Compound	Case	Theory	Remark	Percolation barrier for permeation through the glass, measured from the free gas [eV]	Bottleneck energy of the easiest diffusion path through the glass, relative to the most stable site [eV]
densified amorphous SiO2	one NO molecule, at one cell's bottleneck, in a ring of 8 Si and 8 O atoms, centred 1.93 Å from the nearest atom of the undisturbed glass, closest contact O to O 2.39 Å	rev-vdW-DF2 on r2SCAN+rVV10 geometries	not checked against measurements; the glass is a bond-switching model; the search can miss sites where the gas takes an electron or reacts	1.06	1.34
p-OSG (SiCOH) with 2 CH3 per 3 Si (cell composition Si₂₇C₁₈O₄₅H₅₄)	one HCl molecule, single-cell bottleneck, center-to-nearest-atom distance 3.06 Å in the pristine glass, closest gas–glass approach 2.10 Å between H and H	rev-vdW-DF2 on r2SCAN+rVV10 geometries	not checked against measurements; the glass is a bond-switching model; a lower path may be missing; the top is approximate, as no saddle converged	-0.23	0.22